First-principles data

MACE-MPA-0 (machine-learned potential) run on Ca2LaRuO6 (R-3) (remark: not the ground state) finished: ΔE_f = -2.5 eV/atom